Computed values

Mo(111) slab with a single Sn-for-Mo substitution at 0.7 Å depth by rev-vdW-DF2 (remark: this method missed its lab check on pure metals) → substitution energy (Sn taken from solid α-Sn, Mo returned to solid Mo) -0.58 eV, segregation energy (from the like site 5.2 Å deep, negative if this site is favored) -1.67 eV
the gas-phase dissociative electron attachment e⁻ + MoO2(OH)2 → MoO(OH)2⁻ + O by CCSD(T)//ωB97X-D3(BJ) (remark: not checked against measurements; some of this molecule's thresholds have a large triples correction) → thermochemical threshold energy at 0 K 5.26 eV
wurtzite ZnO doped with 33.3% Mg on the cation sites, (0001) film, in-plane biaxial strain -3%, a single quasi-random Zn32Mg16O48 configuration by DFT (PBEsol) (remark: not checked against measurements) → static permittivity perpendicular to c (at fixed strain) 7.68, static permittivity along c (at fixed strain) 8.31
aqueous cleavage of the Si-O bond of SiF3-OSO2OH (a cluster model of SiO2 in sulfuric acid) by acid hydrolysis with H3O⁺, associative pathway, 3 additional explicit waters, etchant concentration 1 mol/L by LC-ωPBE-D3(BJ)/SMD//B3LYP-D4 (remark: this method missed its lab check; no saddle was found, so a constrained structure stands in for it; probably too high, as the hydronium must stay beside the bond) → Gibbs energy of the second transition state relative to the separated reactants (Si-O forms, 25 °C) 14.8 kJ/mol
O on S's site in free-standing monolayer SnS (puckered) by hybrid DFT (HSE06) (remark: one charge is never the lowest in HSE06 (negative U); an unsure charge correction; such values missed their lab check) → transition level above valence band (+2/+1) 0.19 eV, transition level below conduction band (+2/+1) 2.04 eV, transition level relative to the vacuum level (+2/+1) -5.02 eV
SiCl3CH3* dissociation to SiCl2CH3* + Cl* on Si-terminated PtSi(011) (cell axes ordered b < a < c) by rev-vdW-DF2 (remark: not checked against measurements) → reaction energy (each species adsorbed separately) -1.38 eV
wurtzite GaN with La on 33.3% of the cation sites, stress-free, one quasi-random Ga32La16N48 cell, single domain by hybrid DFT (HSE06) (remark: not checked against measurements) → elastic constant C11 184 GPa, elastic constant C12 100 GPa, elastic constant C13 99 GPa, elastic constant C33 215 GPa, elastic constant C44 40 GPa
the reaction CCHCHCHC* → CHCHCHC* + C* on Ir(111) by rev-vdW-DF2 (remark: not checked against measurements) → reaction energy (each species adsorbed separately) 0.59 eV
bilayer of a-Al2O3 on top of a-In3GaZn2O8, O atom (bonded to 2 Al at 1.73 to 1.74 Å with an angle of 138°; 4.9 Å from the defect's centre; 1.8 Å into the amorphous Al2O3 from the interface) at an O vacancy (charge +2; 2.8 Å into the amorphous In3GaZn2O8 from the interface) in a stack by hybrid DFT (HSE06) (remark: one small model of the interface; includes a wider rearrangement of the stack; atoms move off their sites) → intrinsic-atomic-orbital (IAO) charge of O (ground state) -0.97 e
the gas-phase dissociative electron attachment e⁻ + HfClBr2 → HfClBr + Br⁻ by ωB97M-V//ωB97X-D3(BJ) (remark: not checked against measurements; spin-contaminated) → thermochemical threshold energy at 0 K 1.04 eV
*AlHF2 → *AlF2 + *H on RuAl(100) (Al-terminated) by RPBE//rev-vdW-DF2 (remark: this method puts whole depositions too far uphill) → reaction energy (each species adsorbed separately) 0.64 eV
amorphous Si44O66 (SiOₓ, x = 1.5), reaction Si-Si + HF → Si-F + H-Si of one molecule with one Si-Si bond, at one 2.37 Å bond picked for a low product, with the attacked Si bonded to 3 O and 1 Si, and the leaving Si to 2 O and 2 Si at angles of 99°, 109° and 117° to the bond by PBE0-D3(BJ) on r2SCAN+rVV10 geometries (remark: barely checked against measurements; the glass is a bond-switching model; other bonds change too; probably about 0.2 eV too low, to judge by coupled cluster on molecules) → transition-state energy (relative to the free gas and the empty glass) 1.67 eV, activation barrier (from the molecule's lowest state beside the bond) 1.86 eV